band alignment (HSE06, as a correction to r²SCAN+rVV10) gives Rb2HgCl2F2(001) surface [I4/mmm] a HSE06 min(CBO, VBO) vs. GaAs of 0.40 eV, a hybrid-functional (HSE06) hole barrier ΔEv from GaAs for the most stable surface of 1.74 eV and a HSE06 CBO vs. GaAs at the lowest-energy facet of 0.40 eV.
band alignment (HSE06, as a correction to r²SCAN+rVV10) gives SrV2O5(021) surface [Pmmn] (remark: about 0.4 eV less on a face of like energy) a HSE06 min(CBO, VBO) vs. GaAs of 0.48 eV.